First-principles data

Formula & Space group & Case & Functional & Remark & Result \\
\hline
dissociative (e,2e) ionization of gas-phase GaCl$_2$(NH$_2$) to NH$_2$⁺ and neutral GaCl$_2$ & - & - & B2GP-PLYP-D3(BJ)//ωB97X-D3(BJ) & not checked against measurements & 0 K thermochemical limit for the reaction 14.77 eV \\
NiAl & Pm$\bar{3}$m, No. 221 & surface step running in the [011] direction on the (100) facet with aluminum termination, vicinal (3 $\bar{1}$ 1), 6.1 Å terraces, step height one layer, no reconstruction, lowest-energy PBEsol edge termination at mid-range μ, minimum edge CN = 7 on Al, Al deficit of 1 per period vs. bulk plus terraces & r2SCAN+rVV10 on rescaled PBEsol geometries & this method missed its lab check & E$_{step}$ per period (μ halfway between the pure-element limits) 505 meV; step energy per unit length at chemical potentials midway between the pure-element limits 125.1 meV/Å; step formation energy per period in the Ni-rich limit (μ_Ni of pure Ni) -183 meV; step formation energy per period in the Al-rich limit (μ_Al of pure Al) 1194 meV \\
OsSi & Pm$\bar{3}$m, No. 221 & silicon-site oxygen & DFT (r2SCAN) & not checked against measurements & formation energy relative to the most stable O site in the extreme Os-rich limit, where a native defect has zero formation energy 0.62 eV; formation energy relative to the most stable O site in the extreme Si-rich limit, where a native defect has zero formation energy 3.80 eV; ΔE$_f$ relative to the most stable O site (midpoint chemical potentials) 2.21 eV \\
oxygen vacancy in amorphous In–Zn–O (In:Zn = 1:1) & - & N = 162 atoms, sample 5 & DFT (r2SCAN) & a learned potential made the glass; not checked against measurements & mean energy over all O sites relative to the most stable form found, charge +2, each only locally relaxed 1.32 eV; energy standard deviation over every O site, q = +2, local relaxation only 0.51 eV \\